DFT results

| Compound | Functional | Shortest bond from adsorbate Ru to surface Ru [Å] | Shortest adsorbate-to-substrate Ru–Al bond distance [Å] | Shortest adsorbate-to-substrate Cl–Ru bond distance [Å] | Shortest adsorbate-to-substrate Cl–Al bond distance [Å] | r_max(Ru–Cl), adsorbate-internal bonds [Å] |
|---|---|---|---|---|---|---|
| RuCl2 adsorbate on the Al/Ru-terminated RuAl(110) facet | rev-vdW-DF2 | 2.31 | 2.41 | 2.45 | 2.84 | 2.34 |